Calculated properties

When As substituting for Si (site 3 of 3) in Ti3Ta2Si3 in Ama2 (1 in 12) is calculated with DFT (r2SCAN), the density of states within about 0.4 eV of the Fermi level is 0.714 states/eV per atom.

When the neutral tungsten vacancy in trigonal ZrWS3Se in No. 156 (supercell size: 24 atoms) is calculated with DFT (PBE), the density of states within about 0.4 eV of the Fermi level is 0.533 states/eV per atom.

When LaRu2Si2 in I4/mmm is calculated with rev-vdW-DF2, the density of states within about 0.4 eV of the Fermi level is 0.469 states/eV per atom.

When trigonal TaSiC2 in No. 156 is calculated with DFT-LDA, the density of states within about 0.4 eV of the Fermi level is 0.248 states/eV per atom.

We ran DFT-LDA on copper and found that its density of states within about 0.4 eV of the Fermi level is 0.323 states/eV per atom.

When Cd substituting for Al (site 1 of 2) in Ni3Ag3Al2 in Pmm2 (25% Cd) is calculated with DFT (PBEsol), the density of states within about 0.4 eV of the Fermi level is 0.631 states/eV per atom.

We ran DFT (PBEsol) on antimony substituting for tin (site 2 of 2) in hexagonal Ag3Au3Sn2 in No. 187 (substituted fraction x = 1/6) (remark: doubtful) and found that its density of states within about 0.4 eV of the Fermi level is 0.275 states/eV per atom.

When phosphorus substituting for oxygen (site 2 of 4) in trigonal RhPtO4 in No. 156 (substituted fraction x = 1/16) is calculated with PBE+D3(BJ), the density of states within about 0.4 eV of the Fermi level is 0.528 states/eV per atom.

When indium substituting for silicon in rhombohedral SnSiGe2 in No. 160 (substituted fraction x = 1/7) is calculated with DFT (PBE) (remark: doubtful), the density of states within about 0.4 eV of the Fermi level is 0.136 states/eV per atom.

We ran DFT (PBE) on rhombohedral HfZrC2 in No. 166 and found that its density of states within about 0.4 eV of the Fermi level is 0.158 states/eV per atom.

When indium substituting for silicon (next to 1 Co, 3 Si and 3 V) in trigonal VCo2Si6 in No. 164 (substituted fraction x = 1/24) is calculated with DFT (PBE), the density of states within about 0.4 eV of the Fermi level is 0.476 states/eV per atom.

We ran DFT (PBEsol) on CuPt-ordered In2AsSb and found that its density of states within about 0.4 eV of the Fermi level is 0.066 states/eV per atom.

We ran DFT (PBE) on nitrogen substituting for carbon (next to 3 Hf and 3 Nb) in trigonal TiHfNbC3 in No. 156 (x_N = 8.33%) and found that its density of states within about 0.4 eV of the Fermi level is 0.253 states/eV per atom.

When a neutral antimony-on-zinc antisite in monoclinic Sr3Zn4Sb4 in No. 12 (supercell size: 33 atoms) is calculated with DFT (PBE), the density of states within about 0.4 eV of the Fermi level is 0.326 states/eV per atom.

When monoclinic Hf5ZrC6 in No. 12 is calculated with DFT (PBEsol), the density of states within about 0.4 eV of the Fermi level is 0.147 states/eV per atom.

We ran DFT (r2SCAN) on rhombohedral In2PAs in No. 166 and found that its density of states within about 0.4 eV of the Fermi level is 0.454 states/eV per atom.